Computed values

| Crystal | Space group | System | Functional | Result |
|---|---|---|---|---|
| wurtzite AlN | P63mc | C on N's site next to Zr on Al's site, charge -1, spin 1/2, about Cs symmetry, nucleus: Al with 1 C at 1.91 Å and 3 N at 1.91 to 1.93 Å, 3.29 Å from the atom with the most spin | PBEsol on HSE06 geometries | ²⁷Al CQ -8.56 MHz; spin density integrated over the atom's Voronoi cell 0.010 electrons |
| alpha-Al2O3 | R-3c | C on O's site next to C on O's site, charge +1, spin 1/2, about C1 symmetry, nucleus: Al with 5 O at 1.84 to 2.02 Å and 1 C at 2.10 Å, 3.0 Å from the atom with the most spin | HSE06 | ²⁷Al CQ -3.36 MHz; EFG asymmetry parameter η 0.81; spin density integrated over the atom's Voronoi cell 0.068 electrons; atomic s spin population ρs (PAW sphere) 0.018 electrons; l = 1 component of the spin population in the atom's PAW sphere 0.025 electrons; integrated d spin density inside the atomic PAW sphere 0.009 electrons |